We ran r2SCAN+SOC on Os2B3 (space group P63/mmc) and found that its N(E) within ~0.2 eV of E_F is 0.152 states/eV per atom.